With transition-state theory on r2SCAN+rVV10, we obtain for the reaction Na-O + H2 → Na-H + H-O of one molecule with one Na-O bond in Na₂Si₂O₅ glass (at a representative 2.24 Å Na–O bond, with the attacked Na coordinated by 5 O, and the leaving O by 1 Si and 3 Na at 86°, 116° and 120° to that bond) (remark: not checked against measurements; a learned potential made the glass; other bonds change too; may be several orders of magnitude too high; the search is unsure in glasses with a metal; rough, as the saddle's unstable mode wasn't resolved; the attacked bond doesn't fully break; includes a lasting rearrangement of the glass; no tunnelling or back reaction) a log₁₀ k_eff (effective rate per bond in s⁻¹, equilibrium with 1 bar gas, 25 °C) of -20.4.
Calculations on the reaction Zn-O + H2O → Zn-OH + H-O of one molecule with one Zn-O bond in ZnSnO₃ glass (one representative bond of length 1.99 Å between the attacked Zn (bound to 4 O) and the departing O (bound to 4 Zn, at 90°, 109° and 113° to the bond)) with transition-state theory on r2SCAN+rVV10 (remark: not checked against measurements; a learned potential made the glass; other bonds change too; the search is unsure in glasses with a metal; rough, as the saddle's unstable mode wasn't resolved; the energy may include a settling of the glass; no tunnelling or back reaction) yield a log₁₀ k_eff (effective rate per bond in s⁻¹, equilibrium with 1 bar gas, 400 °C) of -8.3 and a log₁₀ k_eff (effective rate per bond in s⁻¹, equilibrium with 1 bar gas, 900 °C) of -2.9.